* Pb3Sn2Se2Te3 (Imm2): PET-OMat-S (machine-learned potential) softest optical mode frequency at q = 0 (negative if unstable) -70.94 cm⁻¹